{"formula": "Sn2GeSi3C6", "sg": "P-62m", "xc": "rVV10", "conduction-band effective mass [mₑ]": 0.42}
{"formula": "ordered Mg0.5Cd0.5S0.5Te0.25Se0.25", "sg": "#35", "xc": "r2SCAN+rVV10", "conduction-band effective mass [mₑ]": 0.20}
{"formula": "Ca2TiSnO6", "sg": "R3", "xc": "r²SCAN", "remark": "doubtful", "conduction-band effective mass [mₑ]": 1.31}
{"formula": "NaInTe2", "sg": "#140", "xc": "r²SCAN", "conduction-band effective mass [mₑ]": 0.25}
{"formula": "Ge4HfSn2SiO16", "sg": "#1", "xc": "RPBE", "conduction-band effective mass [mₑ]": 0.61}
{"formula": "ordered Mg0.5Cd0.5F2", "sg": "#123", "xc": "r²SCAN", "conduction-band effective mass [mₑ]": 0.47}
{"formula": "1T-HfS2", "sg": "#164", "xc": "r²SCAN", "conduction-band effective mass [mₑ]": 0.58}
{"formula": "ordered InSe0.5S0.5", "sg": "#160", "case": "nanosheet, number of layers: 4", "xc": "PBE+D3(BJ)", "conduction-band effective mass [mₑ]": 0.17}
{"formula": "ordered Ti0.5Zr0.5Sn0.5Si0.5O4", "sg": "#2", "xc": "optB88-vdW", "remark": "doubtful", "conduction-band effective mass [mₑ]": 1.96}
{"formula": "Hf2ZrSnO8", "sg": "#6", "xc": "PBEsol", "conduction-band effective mass [mₑ]": 0.44}
{"formula": "ordered AlAs0.75Sb0.25", "sg": "#25", "xc": "PBE+D3", "conduction-band effective mass [mₑ]": 0.20}
{"formula": "BiSbSeTe2", "sg": "#160", "case": "nanosheet, 1-layer", "xc": "LDA", "conduction-band effective mass [mₑ]": 0.09}
{"formula": "InAlO3", "sg": "#8", "xc": "LDA", "conduction-band effective mass [mₑ]": 0.26}
{"formula": "ordered GeS0.5Se0.5", "sg": "#11", "xc": "GLLB-SC", "conduction-band effective mass [mₑ]": 0.28}
{"formula": "Tl2SrPbI6", "sg": "#12", "xc": "r²SCAN", "conduction-band effective mass [mₑ]": 0.39}
{"formula": "MgTaVO6", "sg": "Amm2", "xc": "PBE", "remark": "doubtful: the cell isn't fully relaxed", "conduction-band effective mass [mₑ]": 2.42}
{"formula": "Sb3GaS4Te2", "sg": "#8", "xc": "r2SCAN+D3(BJ)", "conduction-band effective mass [mₑ]": 0.35}
{"formula": "La2ScAlO6", "sg": "R-3", "xc": "LAK", "remark": "doubtful", "conduction-band effective mass [mₑ]": 2.63}
{"formula": "Al3PAs2", "sg": "#8", "xc": "r²SCAN", "remark": "doubtful", "conduction-band effective mass [mₑ]": 0.32}
{"formula": "ScCdInO4", "sg": "#160", "xc": "PBE", "conduction-band effective mass [mₑ]": 0.25}
{"formula": "MgZnCl4", "sg": "Pc", "xc": "LAK", "conduction-band effective mass [mₑ]": 0.45}
{"formula": "Ge2SnSi3N8", "sg": "Pm", "xc": "PBE", "conduction-band effective mass [mₑ]": 0.37}
{"formula": "Ga2TeSSe", "sg": "#9", "xc": "PBEsol", "conduction-band effective mass [mₑ]": 0.15}
{"formula": "LaLuTaNbO8", "sg": "#3", "xc": "TPSS", "conduction-band effective mass [mₑ]": 2.52}